At the DFT-PBE level, hexagonal CoAl in P6̄m2, no. 187 shows a DOS near EF (about ±0.2 eV) of 0.599 states/eV per atom, an avg. Fermi velocity vF of 4.585 10⁵ m/s, a spin polarisation in the vicinity of the Fermi level of -29.53 % and a maximum atom-resolved spin moment of 0.822 Bohr magnetons.
According to SevenNet-l3i5 (machine-learned potential), rhombohedral RbLiTa₂O₆ in R32, no. 155 has a lowest Γ-point phonon frequency excluding acoustic modes (imaginary reported as negative) of -183.6 cm-1.
According to MACE-MPA-0 (machine-learned potential), monoclinic Zr₆TiGeO₁₆ in C2, no. 5 has a formation energy of -3.26 eV per atom.
According to DFT-PBE, tetragonal Pb₂SnHf₃O₉ in P4/mmm, no. 123 (remark: doubtful) has a conduction-band effective mass of 0.26 mₑ.
According to PBE+U, hexagonal Ba₃V₂IrO₉ in P6₃/mmc, no. 194 has a lattice parameter a of 5.774 angstrom and a length of lattice vector c of 13.90 angstrom.
According to DFT-r2SCAN, trigonal Sn₃Ge₃Si₂ in P3m1, no. 156 has a computed bandgap energy of 0.00 eV.
According to CHGNet 0.3.0+D3(BJ) (machine-learned potential), a freestanding sheet of GaTe has a lowest Γ-point phonon frequency excluding acoustic modes (imaginary reported as negative) of -32.70 cm-1.
At the PBE+D3 level, orthorhombic Al₄P₂AsSb in Pmm2, no. 25 (+2% axial strain along [010] at fixed cross-section) shows a computed minimum direct band gap of 0.645 eV.
At the DFT-PBE level, cubic Ta₃TiC₄ in Pm3̄m, no. 221 shows a lattice parameter a of 4.447 angstrom, a ρ_calc of 12.06 g/cm^3 and an average nearest-neighbour interatomic distance of 2.224 angstrom.
According to DFT-r2SCAN, cubic Pb₂Nb₂O₇ in Fd3̄m, no. 227 has a computed minimum direct band gap of 1.270 eV.
According to MACE-MPA-0 (machine-learned potential), tetragonal K₅Sr₂As₃ in I4/mmm, no. 139 has a G_Hill of 10.59 GPa, a VRH Young's modulus of 26.59 GPa, a C11 of 32.37 GPa, a C12 of 17.17 GPa, a C13 of 9.11 GPa and a C33 of 29.31 GPa.
According to DFT-PBE, cubic FeCoAgPb in F4̄3m, no. 216 (at 3 GPa) has an atomic volume of 16.2 Å³/atom.
At the DFT-PBEsol level, Hf8Al4CN3 in P-3m1 (+3% biaxial strain in the (0001) plane) shows a strain along the (0001) plane normal of -2.175 %.
According to DFT-PBE, cubic Cr₃GaP in Pm3̄m, no. 221 (remark: doubtful) has a formation energy of 0.37 eV per atom.
In experiments on unstrained InGaO3 (β-Ga2O3 type, C2/m), the band gap is 3.3 eV (approximate). According to DFT-PBE, rhombohedral InGaO₃ in R3̄, no. 148 ((0001) in-plane biaxial strain of -1.2%) has a computed minimum direct band gap of 1.931 eV.
At the MACE-MPA-0 (machine-learned potential) level, α-MoSi2 in I4/mmm shows a lowest Γ-point phonon frequency excluding acoustic modes (imaginary reported as negative) of 254.9 cm-1.
According to DFT-PBEsol, trigonal MgCd₂SeTe₂ in P3m1, no. 156 (-2.4% [11̄00] uniaxial strain) has a lattice parameter a of 4.406 angstrom, a length of lattice vector c of 10.98 angstrom, a ρ_calc of 5.154 g/cm^3, an average nearest-neighbour interatomic distance of 2.705 angstrom, a longest Se–neighbour distance in the first coordination sphere of 2.653 angstrom and a mean lateral strain ε_lat of 0.861 %.
According to DFT-r2SCAN, orthorhombic Mn₂Co₃Ni₃ in Pmm2, no. 25 (remark: doubtful: it relaxed to a cell whose proportions differ from the given one's by over 8%) has a DOS near EF (about ±0.2 eV) of 0.580 states/eV per atom, a spin polarisation in the vicinity of the Fermi level of -46.43 % and a maximum atom-resolved spin moment of 3.573 Bohr magnetons.
At the DFT (LDA) level, tetragonal MgZnO₂ in P4̄m2, no. 115 ((100) in-plane biaxial strain of +2.4%) (remark: doubtful; without LO-TO splitting) shows a highest-frequency Γ mode without LO–TO splitting of 526 cm-1.
According to WC, ZrSi3O8 in C222 (remark: doubtful: it includes the strain energy of another functional's geometry) has a formation energy of -2.74 eV per atom.
Experiment gives Y2Co7B3 (P6/mmm) an ordered moment of 1.66 μB (for Co, Co 2c site, neutron diffraction). According to DFT-PBE, hexagonal Y₂Co₇B₃ in P6/mmm, no. 191 has a maximum atom-resolved spin moment of 1.640 Bohr magnetons.
According to DFT-PBE, t-LaNbO₄ ((001) in-plane biaxial strain of +1.5%) has a strain energy Es of 4.093 meV atom⁻¹ and an average in-plane normal stress (+ tensile, − compressive) of 3.145 GPa.
At the rev-vdW-DF2 level, rhombohedral PbMgS₂ in R3m, no. 160 (at 3 GPa) shows an atomic volume of 26.3 Å³/atom.
At the PET-MAD-S 1.6 (machine-learned potential) level, Cd2SeTe in R3m shows an atomic volume of 32.0 Å³/atom.